Computed values

Compound; System; Theory; Remark; Initial-state chemical shift of the Zn 1s binding energy from its mean in the defect-free film [eV]; Initial-state contribution to the Zn 1s binding energy shift, referenced to the same atom with no defect present [eV]
InGaZnO4 in a low-density amorphous state at 5.24 g/cm³; "Zn atom (neighbours O at 1.87, 1.90 and 1.92 Å; nearest metal Ga at 3.15 Å; 2.96 Å from the defect) at an O vacancy (charge +2; the missing O was bonded to 1 In and 2 Zn; nearest metals Zn at 2.2 Å, In at 2.4 Å, Zn at 3.0 Å, Ga at 3.1 Å and Ga at 3.2 Å)"; r2SCAN; "not checked against measurements; a learned potential made the glass; without the cell's charged background, about 0.2 eV higher per unit of positive charge; with the core hole its sign may differ"; 1.18; 1.38